DFT results

| Crystal | Space group | System | Method | Remark | Result | measured |
|---|---|---|---|---|---|---|
| chalcostibite CuSbS2 | Pnma | (100) surface, 15.0 Å film | PET-OMat-S (machine-learned potential) | - | E<sub>surf</sub> 0.4 J/m2 | - |
| antifluorite Na<sub>2</sub>Te | - | (110) surface, 10.4 Å thick film | revPBE+D3(BJ) | - | calculated lowest direct bandgap 2.252 eV | - |
| rock-salt CdO | - | - | PBE+D3 | - | polycrystalline P-wave velocity 4.812 km/s; aggregate shear-wave velocity V<sub>S</sub> 2.354 km/s; Debye temperature from elastic constants 329.9 K | Debye temperature = 255 K (NaCl structure, diffraction, neutral-atom scattering factors, X-ray Debye-Waller factors) |
| antiperovskite Na<sub>3</sub>OCl | - | lithium-on-sodium substitution (LiNa), site fraction 1/24 | DFT (r2SCAN) | - | lattice parameter a 4.441 angstrom; average nearest-neighbor distance at the 2-coordinate dopant site 1.916 angstrom; change in average atomic volume -1.088 % | - |
| ordered Mg<sub>0.75</sub>Zn<sub>0.25</sub>O | P4/mmm | - | DFT (PBEsol) | - | formation energy -2.4 eV per atom | - |
| ZrVS<sub>4</sub> | P2/m | - | DFT (PBE) | - | magnetic moment 0.2 μB per atom | - |
| Si8Ge6SnC | Cm | - | BLYP | doubtful: it includes the strain energy of another functional's geometry | alloy formation enthalpy from the Pm parent compounds Si<sub>4</sub>Ge<sub>3</sub>Sn and Si<sub>4</sub>Ge<sub>3</sub>C 23.33 meV atom⁻¹ | - |
| CoCuAl2 | P4/mmm | (110) surface, 6.0 Å film | PW91 | - | near-Fermi-level density of states (DOS, window half-width ≈ 0.2 eV) 0.560 states/eV per atom; spin polarization near E<sub>F</sub> -8.36 %; maximum spin magnetic moment on a single atom 0.228 μ_B | - |